DFT results

formula  symmetry  system  functional  result
monoclinic YAl2InN4  C2/m  -  PBEsol  bulk modulus B_0 203 GPa
(001)-oriented tetragonal VOF surface  P41212  12.1 Å film  r2SCAN+D3(BJ)  magnetization M 0.67 μ_B/atom